LDA+U run on Al₂Mg₂Se₃Te₂ [P3̄m1] finished: volume per atom = 24.9 Å3/atom
DFT (r2SCAN) run on PdCuHf₂ [Fm3̄m] (remark: without LO-TO splitting) finished: maximum zone-center phonon frequency (no LO-TO splitting) = 138 cm⁻¹
hybrid DFT (HSE06) run on TaNbV4 [F-43m], on the lattice of ZrNbV4 finished: computed band gap E_g = 0.00 eV
DFT (r2SCAN) run on Ta2MoAu [Fm-3m] finished: computed band gap E_g = 0.00 eV
hybrid DFT (HSE06) run on AuNb₄ [Fmmm] finished: lowest optical phonon frequency at Γ (imaginary shown as negative) = 45.15 cm⁻¹
DFT (r2SCAN) run on NbCaB₄ [P6/mmm] finished: heat of formation = -0.59 eV atom⁻¹
SevenNet-0 (machine-learned potential) run on Ba4SrTe5 [R-3m], +2.4% uniaxial strain along [0001] finished: volume per atom = 43.0 Å3/atom
DFT-PBEsol run on TiCuAl2 [P4/mmm] finished: lowest optical phonon frequency at Γ (imaginary shown as negative) = 161.8 cm⁻¹
SevenNet-0+D3(BJ) (machine-learned potential) run on zinc-blende BeS [F-43m], -1.5% biaxial strain in the (110) plane finished: volume per atom = 13.8 Å3/atom
DFT (r2SCAN) run on MgCu2GeSeTe3 [Cm] (remark: doubtful) finished: conduction-band effective mass = 0.30 m_e
DFT-PBEsol run on GdNi4In [F-43m] finished: density of states within about 0.2 eV of the Fermi energy = 0.678 states/eV per atom, spin polarization around the Fermi energy = 3.05 %, largest atomic spin magnetic moment = 6.910 μB
PBE0-1/3 run on Na3MoO3F3 [R3] finished: computed band gap E_g = 7.14 eV
DFT (r2SCAN) run on Y2In2GaN5 [R-3m] finished: lowest optical phonon frequency at Γ (imaginary shown as negative) = 54.32 cm⁻¹
DFT (r2SCAN) run on ordered In₀.₈Ga₀.₂As [Imm2], -3% uniaxial strain parallel to [100] finished: lowest optical phonon frequency at Γ (imaginary shown as negative) = 45.90 cm⁻¹
revTPSS run on chalcopyrite BeGeN₂ finished: hole effective mass m_h* harmonically averaged over directions = 0.500 m_e
PET-MAD-S 1.6 (machine-learned potential) run on ordered In₀.₅Al₀.₂₅Ga₀.₂₅Se [P1], ε_biax = +1.6% in the (001) plane, all other strains zero finished: E_strain = 2.424 meV per atom, average of the two in-plane principal stresses (tension taken as positive) = 0.852 GPa
hybrid DFT (HSE06) run on NaTbO2 [I41/amd], +0.5% biaxial strain in the (001) plane finished: largest atomic spin magnetic moment = 5.883 μB
HISS run on IrLaNaSr₂ [P4/mmm] finished: volume per atom = 40.8 Å3/atom
hybrid DFT (HSE06) run on RbN3 [P4/mmm] finished: volumetric mass density = 2.619 g/cm³, mean nearest-neighbour distance = 1.666 angstrom, lattice constant a = 3.806 angstrom, c = 5.579 angstrom, average of the 8 shortest interatomic distances from the Rb site = 3.139 angstrom [observed: RbN3 (tetragonal F5_2, I4/mcm): density = 2.787 g/cm³]
DFT (r2SCAN) run on ZrSc₃ [P4/mmm] (remark: doubtful) finished: ρλ figure of merit for c-axis transport = 15.07 10⁻¹⁶ Ω m²
PET-OMat-S (machine-learned potential) run on ordered In₀.₆Ga₀.₄P [R3m] (remark: without LO-TO splitting) finished: maximum zone-center phonon frequency (no LO-TO splitting) = 358 cm⁻¹
DFT (r2SCAN) run on CuZn₂CoMg₂ [C2/m] finished: computed band gap E_g = 0.00 eV
PET-OMat-S (machine-learned potential) run on TiHfSi [Ima2] finished: lowest optical phonon frequency at Γ (imaginary shown as negative) = 116.2 cm⁻¹
SevenNet-l3i5 (machine-learned potential) run on Al₂PtNb [P4/mmm] (remark: without LO-TO splitting) finished: maximum zone-center phonon frequency (no LO-TO splitting) = 365 cm⁻¹